MeSH adsorbed on α-cristobalite SiO2(101) with 4.9 single silanols per nm² (coverage 0.61 per nm², intact) was studied in r2SCAN+rVV10, where its substrate deformation energy E_def,sub equals 0.07 eV, its adsorbate strain energy (distortion/interaction analysis) equals 0.00 eV, its interaction term of the adsorption energy, with adsorbate and surface in their deformed geometries equals -0.61 eV, its nonlocal dispersion contribution to the adsorption energy equals -0.17 eV, its ΔZPVE upon adsorption equals 0.05 eV and its highest harmonic wavenumber of the adsorbate equals 3158 cm^-1.
Within r2SCAN+rVV10, MoO2Cl2 adsorbed on Co(0001), with a full layer of H in fcc hollows (coverage 1.19 per nm², intact) is found to have a substrate deformation energy E_def,sub of 0.00 eV, an adsorbate strain energy (distortion/interaction analysis) of 0.00 eV, an interaction term of the adsorption energy, with adsorbate and surface in their deformed geometries of -0.45 eV, a nonlocal dispersion contribution to the adsorption energy of -0.34 eV, a ΔZPVE upon adsorption of 0.01 eV and a highest harmonic wavenumber of the adsorbate of 1027 cm^-1.
SiBr4/TiN(100), clean surface (molecularly adsorbed at 0.86 per nm²) was studied in r2SCAN+rVV10 (remark: partly dissociated, with a bond stretched by over 18%; at best metastable, as a reacted form is lower in r2SCAN+rVV10), where its substrate deformation energy E_def,sub equals 1.47 eV, its adsorbate strain energy (distortion/interaction analysis) equals 5.29 eV, its interaction term of the adsorption energy, with adsorbate and surface in their deformed geometries equals -9.44 eV, its nonlocal dispersion contribution to the adsorption energy equals -0.75 eV, its ΔZPVE upon adsorption equals -0.02 eV and its highest harmonic wavenumber of the adsorbate equals 449 cm^-1.
iPrOH adsorbed on Si(100)-(2×1), with one Cl on each dimer atom (molecularly adsorbed at 0.85 per nm²) was studied in r2SCAN+rVV10, where its substrate deformation energy E_def,sub equals 0.00 eV, its adsorbate strain energy (distortion/interaction analysis) equals 0.00 eV, its interaction term of the adsorption energy, with adsorbate and surface in their deformed geometries equals -0.29 eV and its nonlocal dispersion contribution to the adsorption energy equals -0.18 eV.
Within r2SCAN+rVV10, tBuCOOH adsorbed on β-Si3N4(0001) with 6.0 NH2 and 6.0 NH per nm² (molecularly adsorbed at 0.67 per nm²) is found to have a substrate deformation energy E_def,sub of 0.16 eV, an adsorbate strain energy (distortion/interaction analysis) of 0.18 eV, an interaction term of the adsorption energy, with adsorbate and surface in their deformed geometries of -1.22 eV and a nonlocal dispersion contribution to the adsorption energy of -0.29 eV.
clean anatase TiO2(101) with adsorbed N2 (molecularly adsorbed at 0.86 per nm²) was studied in r2SCAN+rVV10, where its substrate deformation energy E_def,sub equals 0.03 eV, its adsorbate strain energy (distortion/interaction analysis) equals 0.00 eV, its interaction term of the adsorption energy, with adsorbate and surface in their deformed geometries equals -0.37 eV, its nonlocal dispersion contribution to the adsorption energy equals -0.12 eV, its ΔZPVE upon adsorption equals 0.04 eV and its highest harmonic wavenumber of the adsorbate equals 2439 cm^-1.
COS on clean Ge(100)-p(2×2) with buckled dimers (molecularly adsorbed at 0.78 per nm²) was studied in r2SCAN+rVV10, where its substrate deformation energy E_def,sub equals 0.52 eV, its adsorbate strain energy (distortion/interaction analysis) equals 2.59 eV, its interaction term of the adsorption energy, with adsorbate and surface in their deformed geometries equals -4.21 eV, its nonlocal dispersion contribution to the adsorption energy equals -0.19 eV, its ΔZPVE upon adsorption equals 0.01 eV and its highest harmonic wavenumber of the adsorbate equals 1773 cm^-1.
Within r2SCAN+rVV10, thiophene adsorbed on bare W(110) (molecularly adsorbed at 0.88 per nm²) (remark: at best metastable, as a reacted form is lower in r2SCAN+rVV10) is found to have a substrate deformation energy E_def,sub of 0.31 eV, an adsorbate strain energy (distortion/interaction analysis) of 2.34 eV, an interaction term of the adsorption energy, with adsorbate and surface in their deformed geometries of -5.72 eV and a nonlocal dispersion contribution to the adsorption energy of -0.62 eV.